Simulation summary

* hexagonal niobium nickel germanide NbNi6Ge (P-6m2): DFT-r2SCAN Nb 4d partial density of states at the Fermi level per eV per Nb atom 0.26, Ni 3d partial density of states at the Fermi level per eV per Ni atom 0.34, Ge 4s partial density of states at the Fermi level per eV per Ge atom 0.024, Ge 4p partial density of states at the Fermi level per eV per Ge atom 0.23
* CaLaPd4Si4 (P4/mmm): DFT-r2SCAN Ca 3d partial density of states at the Fermi level per eV per Ca atom 0.48, La 5d partial density of states at the Fermi level per eV per La atom 0.76, La 4f partial density of states at the Fermi level per eV per La atom 0.080, Pd 4d partial density of states at the Fermi level per eV per Pd atom 0.34, Si 3p partial density of states at the Fermi level per eV per Si atom 0.45